First-principles data

r2SCAN+rVV10 run on orthorhombic Sr2Bi3 (001) [Pnna, no. 52], 9.9-Å-thick slab finished: workfunction = 3.2 eV
GGA-PBEsol run on La3Ni7Cu2 [C2/m], (100) surface, 4.1 Å film finished: workfunction = 3.5 eV
WC run on Cu6Al [R-3m], (0001) surface, 14.3 Å film finished: workfunction = 4.8 eV
r2SCAN meta-GGA run on orthorhombic Ti3TaW4 (100) [Cmm2, no. 35], 6.3-Å-thick slab finished: workfunction = 3.8 eV
r2SCAN meta-GGA run on RuIn3 [P42/mnm], (100) surface, 7.0 Å film (remark: doubtful) finished: workfunction = 4.1 eV
AM05 run on orthorhombic Zr5CN4 (010) [Immm, no. 71], 4.6-Å-thick slab finished: workfunction = 1.9 eV
DFT-LDA run on tetragonal SrZn2AlSi (100) [I4mm, no. 107], 4.2-Å-thick slab finished: workfunction = 3.1 eV
HSE12 run on trigonal Ag4CuIn (11-20) [P3m1, no. 156], 4.4-Å-thick slab (remark: doubtful) finished: workfunction = 4.4 eV
HSE06 hybrid DFT run on tetragonal Zr5Ru4Ni (110) [P4/mmm, no. 123], 6.8-Å-thick slab finished: workfunction = 4.2 eV
r2SCAN meta-GGA run on tetragonal Sc3Co2Zn (101) [P4/mmm, no. 123], 5.9-Å-thick slab finished: workfunction = 3.4 eV
r2SCAN meta-GGA run on NbMo [P4/nmm], (100) surface, 4.5 Å film finished: workfunction = 4.4 eV
DFT-LDA run on hexagonal Pd3Cu (0001) [P6_3/mmc, no. 194], 6.7-Å-thick slab (remark: doubtful) finished: workfunction = 5.6 eV
r2SCAN meta-GGA run on MgV2Rh3 [P4/mmm], (101) surface, 10.9 Å film finished: workfunction = 4.2 eV
HSE06 hybrid DFT run on trigonal CoCuSnBi (11-20) [P3m1, no. 156], 8.1-Å-thick slab finished: workfunction = 4.5 eV
GGA-PBEsol run on rhombohedral Sc4IrCu2In (11-20) [R-3m, no. 166], 11.6-Å-thick slab finished: workfunction = 3.7 eV
GGA-PBEsol run on tetragonal YZrAs (100) [P4/nmm, no. 129], 10.2-Å-thick slab finished: workfunction = 3.6 eV
r2SCAN meta-GGA run on tetragonal RhNi4 (110) [I4/m, no. 87], 11.9-Å-thick slab finished: workfunction = 4.4 eV
r2SCAN+SOC run on TiTaSn [I4/mmm], (001) surface, 14.6 Å film finished: workfunction = 4.0 eV
r2SCAN meta-GGA run on tetragonal Ta4Nb5 (100) [I4/mmm, no. 139], 14.7-Å-thick slab finished: workfunction = 3.6 eV
r2SCAN meta-GGA run on NiAlNO [P4/nmm], (101) surface, 12.5 Å film finished: workfunction = 4.1 eV
GGA-PBEsol run on tetragonal SrNi4Sn2 (101) [I4/mcm, no. 140], 8.2-Å-thick slab finished: workfunction = 3.8 eV
WC run on orthorhombic scandium monosilicide (001) [Pnma, no. 62], 7.9-Å-thick slab finished: workfunction = 3.9 eV
HSE06 hybrid DFT run on rhombohedral Pt3Zn2 (10-11) [R-3m, no. 166], 4.8-Å-thick slab finished: workfunction = 4.8 eV
DFT-LDA run on monoclinic TiVSi4 (001) [C2/m, no. 12], 7.1-Å-thick slab finished: workfunction = 4.6 eV
HSE12s run on rhombohedral Ti3W4 (0001) [R-3m, no. 166], 6.3-Å-thick slab finished: workfunction = 4.4 eV
r2SCAN meta-GGA run on tetragonal Co3PtNi2 (001) [I4_1/amd, no. 141], 21.0-Å-thick slab finished: workfunction = 4.6 eV
r2SCAN+D3(BJ) run on Ta2MoS5Se [Cm], sheet, 1 layer (remark: doubtful) finished: workfunction = 6.0 eV
GGA-PBEsol run on YPtP [P-6m2], (11-20) surface, 10.2 Å film finished: workfunction = 4.1 eV
HSE06 hybrid DFT run on D8m pentavanadium trisilicide (101), 6.3-Å-thick slab finished: workfunction = 4.1 eV
GGA-PBEsol run on orthorhombic Sc5SbSe4 (010) [Immm, no. 71], 9.7-Å-thick slab finished: workfunction = 3.3 eV
r2SCAN+D3(BJ) run on monoclinic Sc5S2 (001) [C2/c, no. 15], 12.4-Å-thick slab finished: workfunction = 3.4 eV
HSE06 hybrid DFT run on TaNbVW, (110) film, about 11 Å thick, with Mo for the outermost Nb finished: workfunction = 4.8 eV